Within GLLB-SC, GeBi3SbTe7 in P3m1 (+2.4% biaxial strain in the (0001) plane) is found to have a mh* (harmonic average over directions) of 0.141 m0. ZrSSe in P3m1 was studied in r2SCAN+rVV10, where its mh* (harmonic average over directions) equals 0.379 m0. Within mBJ, rutile GeO2 in P42/mnm (at 4.5 GPa) is found to have a mh* (harmonic average over directions) of 1.624 m0. Within DFT (LDA), ZnSiN2 in R3m is found to have a mh* (harmonic average over directions) of 0.638 m0. Within r2SCAN+D3(BJ), In3P2As in Imm2 is found to have a mh* (harmonic average over directions) of 0.135 m0. Pb2TiSnO6 in I4mm (+1.6% biaxial strain in the (001) plane, other dimensions held) was studied in DFT-PBEsol, where its mh* (harmonic average over directions) equals 0.682 m0, its ΔE vs. the undeformed cell equals 6.453 meV atom⁻¹ and its half-trace of the in-plane stress tensor (compression negative) equals 5.200 GPa. CaPbTi2O6 in Pmm2 (at 2.5 GPa) was studied in DFT (LDA) (remark: doubtful), where its mh* (harmonic average over directions) equals 1.399 m0. Y2ScInN4 in R3m (-3% biaxial strain in the (0001) plane) was studied in vdW-DF-C09, where its mh* (harmonic average over directions) equals 0.419 m0. Within DFT-PBEsol, PbTi2SiO8 in P3m1 (at 2 GPa) (remark: doubtful) is found to have a mh* (harmonic average over directions) of 2.570 m0. Within mBJ, YScIn2N4 in Pmm2 (+0.8% uniaxial strain along [100]) (remark: doubtful) is found to have a mh* (harmonic average over directions) of 0.763 m0. Within DFT-PBE, a two-dimensional crystal of InS (remark: doubtful) is found to have a mh* (harmonic average over directions) of 3.849 m0. Within DFT-PBEsol, GeSiO4 in C2221 (+1% uniaxial strain along [001]) is found to have a mh* (harmonic average over directions) of 2.597 m0, a ΔE vs. the undeformed cell of 0.012 meV atom⁻¹ and a tension-positive uniaxial stress of 0.418 GPa. AlB3N4 in Imm2 (at 2 GPa) was studied in GFN1-xTB (tight binding) (remark: doubtful), where its mh* (harmonic average over directions) equals 1.321 m0. HfTiO4 in Pmn21 (at 5 GPa) was studied in DFT-PBE, where its mh* (harmonic average over directions) equals 2.025 m0. YGaAlN3 in Cm (+3% uniaxial strain along [100], other dimensions held) was studied in mBJ (remark: doubtful), where its mh* (harmonic average over directions) equals 1.415 m0. Mg3Zn5O8 in P3m1 (+2% biaxial strain in the (11-20) plane, other dimensions held) was studied in PBE+D3(BJ), where its mh* (harmonic average over directions) equals 0.828 m0. Li5PH2 in P4/mmm was studied in PBE+D3 (remark: doubtful), where its mh* (harmonic average over directions) equals 0.454 m0. ZrGeSi2O8 in P3m1 was studied in revTPSS, where its mh* (harmonic average over directions) equals 1.800 m0. Within DFT-PBEsol, Cu2CdTiTe4 in I-42m (+1% uniaxial strain along [110]) (remark: doubtful: the gap is so narrow that the bands may be inverted) is found to have a mh* (harmonic average over directions) of 0.381 m0. Within DFT-PBE, Be3Zn3S4Se2 in Cm (+1% uniaxial strain along [001], other dimensions held) is found to have a mh* (harmonic average over directions) of 0.425 m0, a ΔE vs. the undeformed cell of 0.721 meV atom⁻¹ and a tension-positive uniaxial stress of 1.429 GPa. Within DFT (LDA), GeSc2TiO6 in R3 (+2% biaxial strain in the (0001) plane, other dimensions held) (remark: doubtful) is found to have a mh* (harmonic average over directions) of 7.689 m0 and a ΔE vs. the undeformed cell of 11.80 meV atom⁻¹. Within DFT-PBEsol, LaY3O6 in R3 (-1.2% biaxial strain in the (0001) plane) is found to have a mh* (harmonic average over directions) of 1.711 m0, a ΔE vs. the undeformed cell of 4.011 meV atom⁻¹ and a half-trace of the in-plane stress tensor (compression negative) of -3.467 GPa. Within DFT-PBE, BaPbTi2O6 in Amm2 (remark: doubtful) is found to have a mh* (harmonic average over directions) of 1.496 m0. Na2ZnSiO4 in Pc (+2.4% biaxial strain in the (001) plane, other dimensions held) was studied in DFT-PBE (remark: doubtful), where its mh* (harmonic average over directions) equals 5.314 m0.